Computed values

compound & system & functional & remark & result \\
\hline
TiN (100), bare & reaction [C4H9S]* + WOCl4 → Cl* + [C4H9S]WOCl3* at a full inhibitor layer of butanethiol (bound by BuSH → C4H9S* + ½ H2; 5.6 per nm²), less one molecule per cell,, surface cell area 1.78 nm², p = 10 Pa & transition-state theory on optB88-vdW//r2SCAN+rVV10 & not checked against measurements; from a constrained structure, not a true saddle; other bonds change too; the adsorbed precursor is ionized, so this holds only at about one per cell; the reference layer relaxed to a lower form; the top may be a constrained point on the way into the layer; with estimated vibrations & Arrhenius activation energy of the surface reaction starting from the adsorbed state at 400 °C 0.62 eV; log10 of the rate constant from the adsorbed state in s⁻¹ at 400 °C 7.5; log10 of the one-way (forward) rate per site in s⁻¹ at 400 °C, with no reverse reaction 1.6 \\
bare copper(111) & reaction [C7H5O2]* + HfCl4 → Cl* + [C7H5O2]HfCl3* at a full inhibitor layer of benzoic acid (bound by PhCOOH → C7H5O2* + ½ H2; 5.4 per nm²), surface cell area 1.48 nm², p = 10 Pa & transition-state theory on rev-vdW-DF2//r2SCAN+rVV10 & not checked against measurements; an inhibitor lifts off the surface, over an unknown barrier; from a constrained structure, not a true saddle; includes a rearrangement of the surface; the top may be a constrained point on the way into the layer; with estimated vibrations & Arrhenius activation energy of the surface reaction starting from the adsorbed state at 250 °C 1.86 eV; log10 of the rate constant from the adsorbed state in s⁻¹ at 250 °C -3.9; log10 of the reactive uptake coefficient at 250 °C -18.2 \\
bare Ru(0001) & reaction Hf(NMe2)4 → Hf(NMe2)3* + NMe2* (Hf(NMe2)4 = tetrakis(dimethylamido)hafnium) at a full inhibitor layer of pentanenitrile (bound by BuCN → C5H8N* + ½ H2; 2.5 per nm²), 1.57 nm² cell, gas at 10 Pa & transition-state theory on r2SCAN+rVV10 & not checked against measurements; an unconfirmed saddle; the inhibitors move aside, over an unknown barrier; with estimated vibrations & log10 of the prefactor of the reaction from the adsorbed state in s⁻¹ at 250 °C 8.6; log10 of the rate constant from the adsorbed state in s⁻¹ at 250 °C -3.2 \\
bare tungsten(110) & reaction [C5H7O2]* + WF6 → F* + [C5H7O2]WF5* at a full inhibitor layer of acetylacetone (enol) (bound by Hacac → C5H7O2* + ½ H2; 2.7 per nm²), surface cell area 1.48 nm² & r2SCAN+rVV10 & not checked against measurements; the adsorbed precursor is ionized, so this holds only at about one per cell & reaction barrier from the adsorbed state 1.40 eV \\